Calculated properties

At the r2SCAN level, Ni<sub>3</sub>Cu<sub>2</sub> (space group R-3m) shows a formation enthalpy of 0.02 eV atom⁻¹.
According to BEEF-vdW, AuCu2Li (space group I-4m2) has a formation enthalpy of -0.20 eV atom⁻¹.